Simulation summary

Crystal & Space group & Case & Functional & Density of states within about 0.4 eV of the Fermi energy [states/eV per atom] & Spin polarization near the Fermi level [%] & Total spin moment m$_{s}$ of the cell [Bohr magnetons] & Maximum local spin moment [Bohr magnetons] \\
\hline
HfMnIr$_{2}$Co$_{2}$Al$_{2}$ & P-4m2 & Hg replacing Al (8-fold site), 1 in 8 & vdW-DF-C09 & 0.372 & 47.54 & 19.13 & 3.179 \\